Simulation summary

FePd (Pm-3m, no. 221), on the lattice of CoFe by AM05 -> N(E) within ~0.2 eV of EF 1.337 states/eV per atom, Fermi velocity averaged over the Fermi surface 3.080 10⁵ m/s, spin polarisation in the vicinity of the Fermi level -77.29 %, maximum local spin moment 2.746 μ_B; vs expt.: unstrained FePd (P4/mmm): ordered moment = 2.9 μB (for Fe, neutron diffraction)
Ca2TiSiO6 (P4/mmm), +1% uniaxial strain along [110] by HSE06 hybrid DFT -> calculated E_gap 3.26 eV
WSe2, sheet by HSE06 hybrid DFT -> calculated E_gap 2.01 eV
ordered Hf0.5Zr0.5ReSi (Pm, no. 6) by SevenNet-0 (machine-learned potential) -> modulus of rigidity (Hill average) 51.39 GPa, Hill-averaged Young's modulus 141.9 GPa, energy relative to the Amm2 ordering 0.752 meV/atom
Li2Pd (P6/mmm, no. 191) by WC -> N(E) within ~0.2 eV of EF 0.233 states/eV per atom, Fermi velocity averaged over the Fermi surface 8.615 10⁵ m/s, polarization-averaged intraband plasma energy 5.974 eV, ωp (basal plane) 4.589 eV, free-carrier plasma energy in the c direction 8.060 eV, orientation-averaged ρλ product 12.57 10⁻¹⁶ Ω m²
cubic O3W by DFT-LDA -> transverse acoustic velocity vT in polycrystalline form 4.343 km s⁻¹, Debye temperature ΘD from the average sound velocity 603.2 K; vs expt.: O3W (phase not stated): Debye temperature = 380 K (1 to 55 K, calorimetric, heat capacity)
O8Ti3V (Cm, no. 8) by MACE-MPA-0 (machine-learned potential) (remark: without LO-TO splitting) -> highest Γ-point phonon frequency 725 cm-1
rhombohedral KNbO3 (R3m), -0.8% uniaxial strain along [11-20] by DFT (PBE) -> unit-cell parameter c 7.065 angstrom, D_calc 4.465 g cm⁻³, average nearest-neighbor distance 2.066 angstrom, minimum distance from O to its nearest neighbors 1.870 angstrom, longest center-to-vertex distance in the O coordination polyhedron 1.908 angstrom, mean transverse normal strain 0.344 %; vs expt.: unstrained KNbO3 (Amm2): density = 4.64 g/cm³ (298 K)
AgIn (Cmmm) by DFT (PBEsol) -> N(E) within ~0.2 eV of EF 0.282 states/eV per atom, Fermi velocity averaged over the Fermi surface 12.07 10⁵ m/s
LiCoO2 (P63mc) by GW (G0W0@PBE) -> calculated E_gap 1.92 eV
GeMg2O6Ti (P4/mmm, no. 123) by MACE-MPA-0 (machine-learned potential) -> lowest zone-center optical phonon frequency (negative if imaginary) -226.6 cm-1
FeNi (R-3m, no. 166) by DFT (PBEsol) -> N(E) within ~0.2 eV of EF 0.915 states/eV per atom, Fermi velocity averaged over the Fermi surface 3.450 10⁵ m/s, spin polarisation in the vicinity of the Fermi level -43.60 %, maximum local spin moment 2.382 μ_B; vs expt.: Fe0.5Ni0.5 (alloy, Fm-3m): ordered moment = 2.6 μB (for Fe, neutron diffraction and magnetometry)
ordered VW0.5Mo0.5S4 (P-6m2, no. 187) by DFT-LDA -> net magnetization 0.00 μB per atom
IrCo2NiAl4 (Pmmm), -1.5% biaxial strain in the (001) plane by DFT (PBEsol) -> net magnetization 0.03 μB per atom
GeSi2O6 (C222), +1.5% uniaxial strain along [001] by DFT-LDA -> energy relative to the unstrained structure 0.766 meV/atom, longitudinal stress in uniaxial tension (+) or compression (−) 1.196 GPa
Hf2KSe6Y (Amm2, no. 38) by HSE06@PBE -> calculated E_gap 1.06 eV